Simulation summary

clean Ru(0001) surface, reaction HfCp2Cl2 → C10H9Cl2Hf* + H* (by C-H scission; HfCp2Cl2 = dichlorobis(cyclopentadienyl)hafnium) at a full inhibitor layer of aniline (bound by aniline → C6H6N* + ½ H2; 1.9 per nm²), 1.57 nm² supercell by r²SCAN+rVV10 → qB(reacting Ru, TS) from Bader charge analysis 0.07 e, qB(reacting C, TS) from Bader charge analysis -0.23 e, qB(reacting H, TS) from Bader charge analysis 0.00 e